Computed values

Within r²SCAN+rVV10, yttrium platinum zinc silicide (Y₃PtZn₃Si₂) [P-62m] (remark: doubtful: it includes the strain energy of another functional's geometry) is found to have a formation energy from the elements of -0.85 eV atom⁻¹.